Formula  Case  Functional  Remark  Separation of the potassium atom from its closest neighbor [angstrom]
interstitially incorporated K in amorphous TeO2  defect charge +1, energetically preferred site of each cell, arithmetic mean over cells  r²SCAN  this method missed its lab check; a learned potential made the glass  2.47